1. one B atom on free-standing monolayer H-phase MoS$_{2}$ with a single S → O substitution in the upper S layer: r²SCAN+rVV10 (remark: not checked against measurements) further energy gain over its best ordinary site (at a site where it displaces an atom of the sheet, at coarser settings) 1.49 eV